## rhombohedral In<sub>2</sub>Zn<sub>2</sub>S<sub>5</sub> (R3m), two-dimensional (2D) nanosheet, 1 ML
vdW-DF-cx results
remark: doubtful
E<sub>vac</sub> − E<sub>F</sub>: 3.8 eV

## tetragonal IrTaTi<sub>2</sub> (P4/mmm), (110) surface, 8.7 Å thick
DFT (PBEsol) results
E<sub>vac</sub> − E<sub>F</sub>: 4.3 eV

## SrIrRh2Ga4 (R-3m), (10-10) surface, 6.1 Å film
vdW-DF3-opt1 results
E<sub>vac</sub> − E<sub>F</sub>: 4.1 eV

## orthorhombic WTi<sub>5</sub>Ge<sub>2</sub>Si<sub>2</sub> (Cmmm), (100) surface, 5.3 Å thick
r2SCAN meta-GGA results
E<sub>vac</sub> − E<sub>F</sub>: 3.9 eV

## orthorhombic TaZr<sub>3</sub>Si<sub>2</sub> (Fmm2), (110) surface, 4.5 Å thick
DFT (PBEsol) results
E<sub>vac</sub> − E<sub>F</sub>: 3.8 eV

## CrAl, (110) film, about 11 Å thick, with Zn for the outermost Al
DFT-LDA results
remark: doubtful
E<sub>vac</sub> − E<sub>F</sub>: 3.9 eV

## hexagonal In<sub>3</sub>CuIr<sub>2</sub>Mg<sub>3</sub> (P-62m), (10-10) surface, 13.2 Å thick
DFT (PBEsol) results
E<sub>vac</sub> − E<sub>F</sub>: 4.2 eV

## TiRhPtAu (I-4m2), (100) surface, 11.9 Å film
r²SCAN+SOC results
E<sub>vac</sub> − E<sub>F</sub>: 4.6 eV

## AuPd<sub>2</sub>Y<sub>3</sub>Mg<sub>3</sub>, (10-10) surface slab, ca. 13 Å thick, in the ordered crystal's own setting, outermost Y sites occupied by Sc
HSE06 hybrid DFT results
E<sub>vac</sub> − E<sub>F</sub>: 3.3 eV

## tetragonal Fe<sub>4</sub>LuGe<sub>2</sub> (P4<sub>2</sub>/mnm), (100) surface, 3.5 Å thick
r2SCAN meta-GGA results
remark: doubtful
E<sub>vac</sub> − E<sub>F</sub>: 4.4 eV

## orthorhombic IrWO<sub>4</sub> (Cmmm), (010) surface, 13.4 Å thick
DFT (PBEsol) results
E<sub>vac</sub> − E<sub>F</sub>: 4.9 eV

## CdPSe<sub>2</sub>S, point defect Sb<sub>Se</sub> in a sheet, 1 of 12 replaced
DFT (PBEsol) results
E<sub>vac</sub> − E<sub>F</sub>: 5.3 eV

## tetragonal Ga<sub>5</sub>Hf<sub>2</sub> (P4/mbm), (100) surface, 14.0 Å thick
DFT (PBEsol) results
E<sub>vac</sub> − E<sub>F</sub>: 4.0 eV

## tetragonal ZnMg<sub>5</sub> (P4/mmm), (110) surface, 8.9 Å thick
DFT (PBEsol) results
E<sub>vac</sub> − E<sub>F</sub>: 3.8 eV

## Sr3NiAg (C2/m), (110) surface, 12.0 Å film
HSE06 hybrid DFT results
E<sub>vac</sub> − E<sub>F</sub>: 2.6 eV

## rhombohedral Ti<sub>2</sub>MgC (R-3m), (11-20) surface, 4.6 Å thick
r²SCAN+D3(BJ) results
E<sub>vac</sub> − E<sub>F</sub>: 3.3 eV

## CoRuTi2Si2(100) surface (#31), d_slab = 3.8 Å
DFT (PBEsol) results
E<sub>vac</sub> − E<sub>F</sub>: 4.1 eV

## tetragonal RuMn<sub>4</sub>Nb<sub>5</sub> (P4/mmm), (110) surface, 6.5 Å thick
r2SCAN meta-GGA results
remark: doubtful
E<sub>vac</sub> − E<sub>F</sub>: 4.3 eV

## tetragonal SnAu (P4/mmm), (110) surface, 14.6 Å thick
r2SCAN meta-GGA results
E<sub>vac</sub> − E<sub>F</sub>: 4.3 eV

## VMn3Te8, Ga substituting for Mn in a sheet, 1 in 9
DFT (PBEsol) results
E<sub>vac</sub> − E<sub>F</sub>: 4.7 eV

## tetragonal MnSrSi (P4/nmm), (100) surface, 3.9 Å thick
DFT (PBEsol) results
E<sub>vac</sub> − E<sub>F</sub>: 3.5 eV

## monoclinic AgAu<sub>4</sub> (C2/m), (110) surface, 3.4 Å thick
r²SCAN+SOC results
remark: doubtful
E<sub>vac</sub> − E<sub>F</sub>: 5.0 eV

## tetragonal Ag<sub>2</sub>PdY<sub>3</sub> (P4/mmm), (110) surface, 7.5 Å thick
vdW-DF3-opt2 results
E<sub>vac</sub> − E<sub>F</sub>: 3.5 eV

## orthorhombic AuLa (Pnma), (001) surface, 11.8 Å thick
r²SCAN+D3(BJ)-ATM results
E<sub>vac</sub> − E<sub>F</sub>: 2.7 eV